clean Ge(001)-2x1, reaction PH3(g) → PH2* + H* (dissociative adsorption; PH2 goes to the Ge atom and H to the P atom) at the two atoms of one dimer (bare Ge and bare P), 2.56 nm² slab cell by r2SCAN+rVV10 (remark: this method missed its lab check on barriers) → ETS − E(separated reactants) -0.07 eV, Ea,rev 1.24 eV
InGaZnO4 in P2/m, Se_O center, Ga and Zn ordered in rows, charge +1, spin 1/2, on the O site with 2 Ga and 2 Zn at a mean 2.03 Å, about Cs symmetry, nucleus: Zn with 4 O at 1.90 to 2.03 Å and 1 Se at 2.51 Å, 2.51 Å from the atom with the most spin by r2SCAN on HSE06 geometries (remark: this charge is never the stable one) → zinc-67 nuclear quadrupole coupling constant (NQCC) -8.89 MHz, net unpaired spin inside the atomic Voronoi polyhedron 0.052 electrons